First-principles data

Task: estimate the r²SCAN result for iridium incorporated on the titanium sublattice (IrTi) in rutile (TiO₂) (remark: the spin is unsure).
Answer: local magnetic moment on the Ir atom in charge state 0, within its PAW sphere 0.62 Bohr magnetons

Q: What does r²SCAN give for Ir on Sn's site in rutile SnO2 (space group P42/mnm) (remark: the spin is unsure)?
A: The local magnetic moment on the Ir atom in charge state 0, within its PAW sphere is 0.69 Bohr magnetons.